Calculated properties

According to HSE06, monoclinic Cd₃Y₄Fe₂ (space group #10) (NM calculation) has a computed energy gap of 0.00 eV.

At the vdW-DF-cx level, orthorhombic C₈H₁₀ (space group #61) shows a computed energy gap of 5.66 eV.

According to HSE06, K2TaAlO6 (space group Fm-3m) (-4.5% uniaxial strain along [001], other dimensions held) has a computed energy gap of 0.00 eV.

At the HSE06 level, Pb2Hg2S3Te (space group R3m) shows a computed energy gap of 0.90 eV.